the gas-phase abstraction Ru(CH2CHCH2)2(cod) + OH → Ru(cyclo[CH2CH2CHCHCH2CHCHCH])(CH2CHCH2)2 + H2O, cod: 1,5-cyclooctadiene by PW6B95-D3(BJ)//ωB97X-D3(BJ) (remark: the same calculation in ωB97M-V missed its lab check on activation energies) → ΔH‡ (298 K, doublet path, vs. separated reactants) -17.9 kJ mol⁻¹
gas-phase ligand exchange Ni(tmeda)Cl2 + SiH2I2 → Ni(tmeda)ClI + SiH2ClI, tmeda: tetramethylethylenediamine by PW6B95-D3(BJ)//ωB97X-D3(BJ) (remark: not checked against measurements) → activation enthalpy ΔH‡ at 298 K for the triplet pathway from isolated reactants 21.0 kJ mol⁻¹
gas-phase protonolysis Sb(N(CH3)2)3 + CH3OH → Sb(N(CH3)2)2(CH3O) + HN(CH3)2 by r2SCAN-D4//ωB97X-D3(BJ) (remark: the same calculation in ωB97M-V missed its lab check on activation energies) → ΔH‡(298 K) relative to separated reactants on the singlet surface -3.8 kJ mol⁻¹
gas-phase conversion of TiCl3F to TiCl2F2 via protonolysis by HF with release of HCl by PBE0-D3(BJ)//ωB97X-D3(BJ) (remark: the same calculation in ωB97M-V missed its lab check on activation energies) → ΔH‡(298 K) relative to separated reactants on the singlet surface 23.6 kJ mol⁻¹
gas-phase addition MoOCl4 + SiH3N(CH3)2 → Mo(N(CH3)2)(SiH3O)Cl4 by r2SCAN-D4//ωB97X-D3(BJ) (remark: not checked against measurements) → ΔH‡(298 K) relative to separated reactants on the singlet surface 54.9 kJ mol⁻¹
gas-phase conversion of SiH3N(CH3)2 to SiH3OOH via protonolysis by H2O2 with release of HN(CH3)2 by r2SCAN-D4//ωB97X-D3(BJ) (remark: the same calculation in ωB97M-V missed its lab check on activation energies) → ΔH‡(298 K) relative to separated reactants on the singlet surface 27.6 kJ mol⁻¹
gas-phase conversion of Pt(CH2CHCH2)2 to Pt(CH2CHCH2)Br via protonolysis by HBr with release of CH3CHCH2 by CCSD(T)//ωB97X-D3(BJ) (remark: the same calculation in ωB97M-V missed its lab check on activation energies; its basis overbinds saddles with such heavy atoms, so the barrier is probably too low) → ΔH‡(298 K) relative to separated reactants on the singlet surface 58.5 kJ mol⁻¹
the gas-phase reaction MoOF4 + Si(OCH3)(OSiH3)3 → Mo(OSi(OSiH3)3)(CH3O)F4, second reactant: a molecular model of a methoxy group; surface modeled: silica by PW6B95-D3(BJ)//ωB97X-D3(BJ) (ωB97X-V for some structures) (remark: not checked against measurements) → ΔH‡(298 K) relative to separated reactants on the singlet surface 43.1 kJ mol⁻¹
addition reaction VOCl3 + SiH2Cl2 → V(SiH2ClO)Cl4 in the gas phase by PW6B95-D3(BJ)//ωB97X-D3(BJ) (remark: not checked against measurements) → ΔH‡(298 K) relative to separated reactants on the singlet surface 103.7 kJ mol⁻¹
vapor-phase oxidative addition (OA) step RhH(CO)3 + H2S → RhH2(SH)(CO)3 by r2SCAN-D4//ωB97X-D3(BJ) (remark: the same calculation in ωB97M-V missed its lab check on activation energies) → ΔH‡(298 K) relative to separated reactants on the singlet surface 15.5 kJ mol⁻¹
ligand redistribution SnCl4(g) + SiF4(g) → SnCl3F(g) + SiClF3(g) by PBE0-D3(BJ)//ωB97X-D3(BJ) (remark: not checked against measurements) → ΔH‡(298 K) relative to separated reactants on the singlet surface 122.7 kJ mol⁻¹
ligand redistribution WO(CH3)3Cl(g) + Al(CH3)3(g) → WO(CH3)4(g) + Al(CH3)2Cl(g) by r2SCAN-D4//ωB97X-D3(BJ) (remark: not checked against measurements; the saddle lies below the separated products) → ΔH‡(298 K) relative to separated reactants on the singlet surface -43.3 kJ mol⁻¹
the gas-phase silylation RuOF4 + SiH2Cl2 → RuO(SiHCl2)F3 + HF by ωB97M-V//ωB97X-D3(BJ) (remark: not checked against measurements) → ΔH‡(298 K) relative to separated reactants on the singlet surface 132.6 kJ mol⁻¹
the gas-phase oxidative addition IrCp + HI → IrHCpI by ωB97M-V//ωB97X-D3(BJ) (remark: this method missed its lab check on activation energies; strong spin-orbit coupling is left out) → activation enthalpy ΔH‡ at 298 K for the triplet pathway from isolated reactants -102.4 kJ mol⁻¹
reaction ReF6(g) + Si2Cl6(g) → Re(SiCl3)F5(g) + SiCl3F(g) by r2SCAN-D4//ωB97X-D3(BJ) (remark: not checked against measurements; strong spin-orbit coupling is left out) → ΔH‡ (298 K, doublet path, vs. separated reactants) 218.9 kJ mol⁻¹
gas-phase abstraction Sc(Me-amd)3 + OH → Sc(CH3NC(CH2)NCH3)(Me-amd)2 + H2O, Me-amd: N,N'-dimethylacetamidinate by ωB97M-V//ωB97X-D3(BJ) (remark: this method missed its lab check on activation energies) → ΔH‡ (298 K, doublet path, vs. separated reactants) -18.2 kJ mol⁻¹
the gas-phase abstraction Ni(tmeda)Cl2 + NH2 → Ni(CH3N(CH2)CH2CH2N(CH3)CH3)Cl2 + NH3, tmeda: tetramethylethylenediamine by PW6B95-D3(BJ)//ωB97X-D3(BJ) (ωB97X-V for some structures) (remark: the same calculation in ωB97M-V missed its lab check on activation energies; spin-contaminated) → ΔH‡ (298 K, doublet path, vs. separated reactants) 21.1 kJ mol⁻¹
gas-phase protolysis Pt(MeCp)(CH3)I2 + HI → Pt(MeCp)I3 + CH4 by PW6B95-D3(BJ)//ωB97X-D3(BJ) (remark: the same calculation in ωB97M-V missed its lab check on activation energies) → ΔH‡(298 K) relative to separated reactants on the singlet surface 125.1 kJ mol⁻¹
gas-phase protolysis Ir(MeCp)(cod) + N2H4 → Ir(NH2NH)(cod) + MeCpH, MeCpH: 1-methylcyclopentadiene, cod: 1,5-cyclooctadiene by PBE0-D3(BJ)//ωB97X-D3(BJ) (remark: the same calculation in ωB97M-V missed its lab check on activation energies; the saddle lies below the separated products) → ΔH‡(298 K) relative to separated reactants on the singlet surface 112.4 kJ mol⁻¹
the gas-phase protolysis Hf(CH3O)(NH2)3 + NH3 → Hf(NH2)4 + CH3OH by PW6B95-D3(BJ)//ωB97X-D3(BJ) (remark: the same calculation in ωB97M-V missed its lab check on activation energies; the saddle lies below the separated products) → ΔH‡(298 K) relative to separated reactants on the singlet surface 42.7 kJ mol⁻¹
the gas-phase protolysis SiI2(CH3)2 + HI → SiI3CH3 + CH4 by CCSD(T)//ωB97X-D3(BJ) (remark: the same calculation in ωB97M-V missed its lab check on activation energies; its basis overbinds saddles with such heavy atoms, so the barrier is probably too low) → ΔH‡(298 K) relative to separated reactants on the singlet surface 192.2 kJ mol⁻¹
gas-phase conversion of W(CH3)4(OH)2 to W(CH3)3(OH)3 via protonolysis by H2O with release of CH4 by PBE0-D3(BJ)//ωB97X-D3(BJ) (remark: the same calculation in ωB97M-V missed its lab check on activation energies) → ΔH‡(298 K) relative to separated reactants on the singlet surface 55.2 kJ mol⁻¹
gas-phase protolysis Si(CH3)3(N(CH3)2) + CH3SH → Si(CH3)2(N(CH3)2)(SCH3) + CH4 by PW6B95-D3(BJ)//ωB97X-D3(BJ) (remark: the same calculation in ωB97M-V missed its lab check on activation energies) → ΔH‡(298 K) relative to separated reactants on the singlet surface 191.7 kJ mol⁻¹
gas-phase conversion of Ti(OH)Cl3 to Ti(OH)2Cl2 via protonolysis by H2O with release of HCl by r2SCAN-D4//ωB97X-D3(BJ) (remark: the same calculation in ωB97M-V missed its lab check on activation energies) → ΔH‡(298 K) relative to separated reactants on the singlet surface 21.4 kJ mol⁻¹